Calculated properties

a rearranged form of bare C54-TiSi2(001), after adsorbing 15.3 N per nm² (1.57 nm² cell) was studied in rev-vdW-DF2//r2SCAN+rVV10 (remark: a rebuilt layer, which a real surface needn't reach), where its work function Φ equals 4.59 eV and its change in work function from the unmodified surface equals 0.01 eV.